Simulation summary

Formula  Space group  Case  Theory  Result
In2Al3GaSe6  Cm  -  PET-OMAD-S+D3(BJ) (machine-learned potential)  bulk modulus 32 GPa
ZrPd2Cu  Pmmn  (100) surface, 9.1 Å film  GGA-PBEsol  E_vac − EF 4.45 eV
HfSnO4 (hafnium tin oxide)  I-4m2  -  r2SCAN meta-GGA  computed largest energy gap near the Fermi level 3.863 eV; computed HOMO-LUMO gap 3.863 eV
Ta5S8 (tantalum sulfide)  C2/m  -  r2SCAN meta-GGA  volume 18.5 A^3/atom
ordered Hg0.5Zn0.5S  R3m  (11-20) surface, film 4.0 angstroms in thickness  SevenNet-0 (machine-learned potential)  surface energy per unit area 0.16 J m-2
Fr2TlRhF6 (francium thallium rhodium fluoride)  Fm-3m  (110) surface, film 6.5 angstroms in thickness  GGA-PBEsol  computed smallest direct gap 1.809 eV
InAlAsSb  Pmn21  (100) surface, 19.5 Å film  DFT-LDA  IP 5.05 eV
CaZnAsH  R-3m  neutral hydrogen-site vacancy, 56-atom simulation cell  r2SCAN meta-GGA  average outward breathing displacement of the defect's nearest neighbours -0.085 angstrom; largest displacement of a host atom 0.085 angstrom